bismuth cluster (n = 2) on a bare MgO(100) substrate, lowest-energy structure found, unreacted with the surface; PBEsol (remark: the same calculation in r2SCAN+rVV10 missed its lab check); binding energy per atom against isolated adatoms (positive if bound) 1.24 eV; energy to detach one atom as an isolated adatom 2.47 eV; binding energy per atom against free atoms (positive if bound) 1.77 eV
tantalum cluster (n = 2) on a bare GaN(10-10) substrate, lowest-energy structure found, unreacted with the surface; r2SCAN+rVV10 (remark: this method missed its lab check; the intact adatom is only metastable; rests on an intact structure that is metastable against reacting with the surface); binding energy per atom against isolated adatoms (positive if bound) -0.27 eV; energy to detach one atom as an isolated adatom -0.54 eV
Mn2 cluster on Ta(110), lowest-energy structure found, unreacted with the surface; RPBE (remark: the same calculation in r2SCAN+rVV10 missed its lab check); binding energy per atom against isolated adatoms (positive if bound) 0.03 eV; energy to detach one atom as an isolated adatom 0.06 eV; binding energy per atom against free atoms (positive if bound) 3.04 eV
Mg_3 on the α-cristobalite SiO2(101) surface, surface F concentration 4.9 nm⁻², lowest-energy structure found, unreacted with the surface; r2SCAN+rVV10 (remark: this method missed its lab check; the flat form isn't level); binding energy per atom against isolated adatoms (positive if bound) 0.18 eV; energy to detach one atom as an isolated adatom 0.41 eV; energy per atom relative to the bulk metal 1.51 eV; binding energy per atom against free atoms (positive if bound) 0.31 eV
Nb3 cluster on Mo(110), lowest-energy structure found, unreacted with the surface; PBEsol (remark: the same calculation in r2SCAN+rVV10 missed its lab check); binding energy per atom against isolated adatoms (positive if bound) 0.46 eV; energy to detach one atom as an isolated adatom 0.76 eV; energy per atom relative to the bulk metal 0.40 eV
Mn_2 on unpassivated Si(100) p(2×2) (buckled-dimer reconstruction), lowest-energy structure found, unreacted with the surface; rev-vdW-DF2 (remark: the same calculation in r2SCAN+rVV10 missed its lab check; the intact adatom is only metastable); binding energy per atom against isolated adatoms (positive if bound) 0.12 eV; energy to detach one atom as an isolated adatom 0.24 eV
4-atom Pd nanocluster on the clean (10-10) face of wurtzite-type ZnO, lowest-energy structure found, unreacted with the surface; PBEsol (remark: the same calculation in r2SCAN+rVV10 missed its lab check); binding energy per atom against isolated adatoms (positive if bound) 0.88 eV; energy to detach one atom as an isolated adatom 1.38 eV; energy per atom relative to the bulk metal 1.50 eV; binding energy per atom against free atoms (positive if bound) 2.94 eV; energy to split into adsorbed clusters of 2 and 2 atoms 2.24 eV
adsorbed Fe6 cluster on the basal plane of monolayer 1T-PtSe2, lowest-energy structure found, unreacted with the surface; r2SCAN+rVV10 (remark: this method missed its lab check; a larger cell may hold a lower, longer shape; rests on an intact structure that is metastable against reacting with the surface); binding energy per atom against isolated adatoms (positive if bound) 0.88 eV; energy to detach one atom as an isolated adatom 1.36 eV; energy per atom relative to the bulk metal 1.82 eV; binding energy per atom against free atoms (positive if bound) 3.06 eV; energy to split into adsorbed clusters of 3 and 3 atoms 2.30 eV
Co_4 on clean α-MoO3(010), lowest-energy structure found, unreacted with the surface; rev-vdW-DF2 (remark: the same calculation in r2SCAN+rVV10 missed its lab check; an atom lies within the surface; may include a change of the surface itself; includes the cost of raising sunken adatoms to the surface; the flat form isn't level); binding energy per atom against isolated adatoms (positive if bound) -0.48 eV; energy to detach one atom as an isolated adatom -0.47 eV
a 3-atom Mn cluster on Pt(111), lowest form found, unreacted with the surface; r2SCAN+rVV10 (remark: this method missed its lab check; the program warned about an electronic state); binding energy per atom against isolated adatoms (positive if bound) -0.07 eV; energy to detach one atom as an isolated adatom -0.02 eV; binding energy per atom against free atoms (positive if bound) 4.21 eV
Sb6 cluster on Ag(111), lowest-energy structure found, unreacted with the surface; r2SCAN+rVV10 (remark: this method missed its lab check; a larger cell may hold a lower, longer shape); binding energy per atom against isolated adatoms (positive if bound) 0.42 eV; energy to detach one atom as an isolated adatom 0.34 eV; binding energy per atom against free atoms (positive if bound) 3.11 eV; energy to split into adsorbed clusters of 4 and 2 atoms 0.29 eV; energy to split into adsorbed clusters of 3 and 3 atoms 0.00 eV
4-atom Mg nanocluster on the (0001) face of 4H-SiC, with one hydrogen atom bound to each outermost silicon atom, lowest-energy structure found, unreacted with the surface; PBEsol (remark: the same calculation in r2SCAN+rVV10 missed its lab check; a larger cell may hold a lower, longer shape); binding energy per atom against isolated adatoms (positive if bound) 0.44 eV; energy to detach one atom as an isolated adatom 0.92 eV; energy per atom relative to the bulk metal 1.22 eV; binding energy per atom against free atoms (positive if bound) 0.50 eV; energy to split into adsorbed clusters of 2 and 2 atoms 1.31 eV
ruthenium cluster (n = 2) on a bare GaAs(110) substrate, lowest-energy structure found, surface reactions included; PBEsol (remark: the same calculation in r2SCAN+rVV10 missed its lab check; an atom lies within the surface; it reacts with the surface, and a lower structure may well be missing); binding energy per atom against isolated adatoms (positive if bound) 0.75 eV; energy per atom relative to the bulk metal 1.29 eV
Ag_4/β-Si3N4(10-10), NH2 density 4.5 nm⁻², NH density 4.5 nm⁻², lowest-energy structure found, unreacted with the surface; rev-vdW-DF2 (remark: the same calculation in r2SCAN+rVV10 missed its lab check); binding energy per atom against isolated adatoms (positive if bound) 1.25 eV; energy per atom relative to the bulk metal 0.98 eV; binding energy per atom against free atoms (positive if bound) 1.79 eV; energy to split into adsorbed clusters of 2 and 2 atoms 0.63 eV
a 5-atom Ti cluster on bare cubic TaN(100), distorted, lowest form found, unreacted with the surface; PBEsol (remark: the same calculation in r2SCAN+rVV10 missed its lab check; the intact adatom is only metastable; a larger cell may hold a lower, longer shape; rests on an intact structure that is metastable against reacting with the surface; a soft, vacancy-free slab, unlike the real crystal); binding energy per atom against isolated adatoms (positive if bound) 1.11 eV; energy to detach one atom as an isolated adatom 1.04 eV
Re_3/ML-MoS2 (ML = monolayer), lowest-energy structure found, unreacted with the surface; PBEsol (remark: the same calculation in r2SCAN+rVV10 missed its lab check; the intact adatom is only metastable; rests on an intact structure that is metastable against reacting with the surface); binding energy per atom against isolated adatoms (positive if bound) 2.29 eV
4-atom Ir cluster on the bare m-ZrO2(-111) surface, lowest-energy structure found, unreacted with the surface; rev-vdW-DF2 (remark: the same calculation in r2SCAN+rVV10 missed its lab check; rests on an intact structure that is metastable against reacting with the surface); binding energy per atom against isolated adatoms (positive if bound) 1.88 eV; energy to detach one atom as an isolated adatom 2.54 eV; energy to split into adsorbed clusters of 2 and 2 atoms 3.05 eV
magnesium cluster (n = 6) on a bare InP(110) substrate, lowest-energy structure found, unreacted with the surface; rev-vdW-DF2 (remark: the same calculation in r2SCAN+rVV10 missed its lab check; the intact adatom is only metastable; a larger cell may hold a lower, longer shape; the flat form isn't level); binding energy per atom against isolated adatoms (positive if bound) -0.05 eV; energy to detach one atom as an isolated adatom 0.16 eV
a 6-atom Nb cluster on bare monoclinic HfO2(-111), lowest form found, unreacted with the surface; PBEsol (remark: the same calculation in r2SCAN+rVV10 missed its lab check; rests on an intact structure that is metastable against reacting with the surface); binding energy per atom against isolated adatoms (positive if bound) 2.71 eV; energy to detach one atom as an isolated adatom 3.31 eV
adsorbed Al_4 cluster on the clean (001) surface of C54-type TiSi2, lowest-energy structure found, unreacted with the surface; RPBE (remark: the same calculation in r2SCAN+rVV10 missed its lab check; rests on an intact structure that is metastable against reacting with the surface; the thin slab distorts; the surface is metastable, as it has a lower form); binding energy per atom against isolated adatoms (positive if bound) 0.39 eV; energy to detach one atom as an isolated adatom 0.43 eV
Sn6 cluster on Ir(111), lowest-energy structure found, unreacted with the surface; r2SCAN+rVV10 (remark: this method missed its lab check; a larger cell may hold a lower, longer shape); binding energy per atom against isolated adatoms (positive if bound) 0.03 eV; energy to detach one atom as an isolated adatom -0.02 eV; binding energy per atom against free atoms (positive if bound) 4.98 eV; energy to split into adsorbed clusters of 4 and 2 atoms -0.08 eV; energy to split into adsorbed clusters of 3 and 3 atoms -0.15 eV